Calculated properties

formula, system, method, remark, F 1s BE shift from the 4-atom average of F bonded to S in gas-phase SF4 [eV], "initial-state effect on the fluorine 1s binding-energy shift with respect to F bound to S in gas-phase SF4, an average over 4 such atoms [eV]", "final-state component of the F 1s core-level shift (CLS) vs. F bonded to S in gas-phase SF4, mean of 4 such atoms [eV]"
α-cristobalite SiO2 (101) with a trimethylsiloxy grafting density of 2.4 nm⁻² and a surface OH density of 2.4 nm⁻², "F atom (in F3S; bonded to S; F-S 1.73 Å; one of 2 alike) of reacted SF4 (split into CH3F3S (with CH3 from the slab, with no bond to the surface) and F (on Si)), θ = 0.61 nm⁻²", r2SCAN ΔSCF on r2SCAN+rVV10 geometries, not checked against measurements; one of several forms of this termination; other products may be lower, -3.94, -2.61, -1.33